Calculated properties

MoMn2Al [Fm-3m, #225] by rVV10 -> density of states N(E) averaged over approximately EF ± 0.2 eV 0.801 states/eV per atom, average band velocity magnitude at EF 2.347 10⁵ m/s, spin polarisation near the Fermi level -78.40 %, largest single-site spin moment (m_max) 0.660 Bohr magnetons